Computed values

crystal, space group, theory, elastic Debye temperature [K]
Y2SSeH2, P-3m1, PBEsol, 492.4
BaGa2O4, "Ama2, No. 40", MACE-MPA-0 (machine-learned potential), 338.8
WPt3, "P4/mmm, No. 123", PBEsol, 316.2
MgPbP2, "I-42d, No. 122", r2SCAN, 261.4
LuPd2Ag, "P4/mmm, No. 123", PBEsol, 271.1
ZrGaAl2, "I4/mmm, No. 139", HSE06, 526.4
BaPdH2, "R-3m, No. 166", BEEF-vdW, 151.5
GaAl3P3Sb, "Amm2, No. 38", GFN1-xTB (tight binding), 367.4
Ba2SrSnSe3S, "Pm, No. 6", PBEsol, 229.7
Zr2Ir2BiSb, "P-4m2, No. 115", LDA, 292.9
In2BiSe, "R-3m, No. 166", HSE06, 149.8
AgCu2Al, "P-6m2, No. 187", r2SCAN, 354.5
Nb3Mo3RuRh, "Pmm2, No. 25", PBEsol, 406.4
Ti2CuGe, "P4/mmm, No. 123", PBEsol, 381.1
BaCdCO3F2, "P63/m, No. 176", PBEsol, 312.7
NaLiV2S4, "P-3m1, No. 164", PBEsol, 538.9